{"compound": "LiFeSe2", "space_group": "Pc, #7", "method": "r2SCAN meta-GGA", "volume [Å³/atom]": 22.4}
{"compound": "ZrNbVB6", "space_group": "P6mm", "method": "DFT (PBE)", "net magnetic moment [μB/atom]": 0.00}